## brucite H2MgO2 (P-3m1)
rVV10 results
calculated minimum direct band gap: 4.173 eV